First-principles data

r²SCAN run on VAl8 (I4/mmm) finished: volume = 15.7 Å3/atom